Simulation summary

tetragonal Ca₂CuZn₄Ga₃ (space group P4̄m2, tetragonal) by r²SCAN -> unscreened Drude plasma energy 5.89 eV, minimum Drude plasma frequency over polarization directions 5.38 eV, lowest bulk plasmon energy 12.89 eV, negative of the ratio of the real to the imaginary part of the permittivity at 633 nm 0.50, solar absorptance of an opaque sample 32 %, luminous transmittance T_lum for a 10 nm thin film 30 %
hexagonal LaAlBi₂ (space group P6/mmm, hexagonal) by r2SCAN+rVV10 -> average volume of lanthanum atoms by Bader partitioning 24.3 Å³, average volume of aluminum atoms by Bader partitioning 18.9 Å³, average volume of bismuth atoms by Bader partitioning 37.7 Å³
orthorhombic Fe₁₄CoNi (space group Cmmm, orthorhombic) by r²SCAN -> average net Bader charge per Fe atom 0.05 e, average net Bader charge per Co atom -0.25 e, average net Bader charge per Ni atom -0.43 e
orthorhombic MnNpO₄ (space group Cmmm, orthorhombic) by r2SCAN+U -> Mn magnetic moment 4.01 μ_B, Np magnetic moment 1.25 μ_B
orthorhombic Sm₃Ir (space group Pnma, orthorhombic) by r²SCAN -> maximum ρλ over the transport axes 31.1 ×10⁻¹⁶ Ω m², current spin polarization 4 %
ZrPd5Ga2 (space group I4/mmm) by r²SCAN -> unscreened Drude plasma energy 3.68 eV, minimum Drude plasma frequency over polarization directions 3.08 eV, lowest bulk plasmon energy 12.06 eV, solar absorptance of an opaque sample 45 %, luminous transmittance T_lum for a 10 nm thin film 16 %, hyperbolic spectral bandwidth Δ(ħω) 0.00 eV
monoclinic C₈H₃Cl₂CuNO₄ (space group P2₁/c, monoclinic) by r2SCAN+rVV10 -> calculated slope of the minimum direct gap vs. ln(V/V_0) 1.15 eV, log-log slope of magnetic moment versus volume 0.00, bulk modulus (K) 14.6 GPa
orthorhombic Ag₂BiAsS₄ (space group Imma, orthorhombic) by r²SCAN -> bulk modulus K 74 GPa
Pd5Zn (space group Cmmm) by r²SCAN -> elastic stiffness constant C44 75.4 GPa, elastic stiffness constant C55 77.6 GPa, elastic stiffness constant C66 79.3 GPa
monoclinic Y₅Te₅S₂ (space group C2/m, monoclinic) by r2SCAN+rVV10 -> minimum yttrium–sulfur bond distance d_min 2.68 Å, minimum yttrium–tellurium bond distance d_min 3.01 Å
Ra2LuTaO6 (space group Fm-3m) by r²SCAN -> minimum tantalum–oxygen bond distance d_min 2.01 Å, minimum lutetium–oxygen bond distance d_min 2.23 Å, minimum radium–oxygen bond distance d_min 3.00 Å
trigonal Ba₂NiOsO₆ (space group P3̄m1, trigonal) by r2SCAN+U -> magnitude of the spin contribution to the nickel magnetic moment in the presence of SOC 1.70 μ_B, magnitude of the spin contribution to the osmium magnetic moment in the presence of SOC 0.84 μ_B, total m_s (with SOC) 0.03 μB per formula unit
Ag3Au3Sn2 (space group C2/m) by r²SCAN -> unscreened Drude plasma energy 6.62 eV, minimum Drude plasma frequency over polarization directions 6.43 eV, lowest bulk plasmon energy 9.88 eV, negative of the ratio of the real to the imaginary part of the permittivity at 633 nm 0.72, solar absorptance of an opaque sample 26 %, luminous transmittance T_lum for a 10 nm thin film 21 %
Na2SnSe3 (space group P21/c) by r2SCAN+rVV10 -> bulk modulus K 18 GPa
trigonal Zr₂Ni₄AlSb (space group P3̄m1, trigonal) by r²SCAN -> electric field gradient (EFG) V_zz at zirconium nuclei -4.53 ×10²¹ V/m², Zr quadrupolar asymmetry parameter η_Q 0.00, magnitude of e²qQ/h at the Zr site 19.3 MHz, highest NQR transition frequency for Zr 5.78 MHz, electric field gradient (EFG) V_zz at aluminum nuclei 4.36 ×10²¹ V/m², Al quadrupolar asymmetry parameter η_Q 0.00
monoclinic In₁₀SnS₁₄ (space group Pm, monoclinic) by r²SCAN -> density 4.78 g cm⁻³ [experiment: In5Sn0.5S7 (alloy, monoclinic): density 4.89 g/cm³]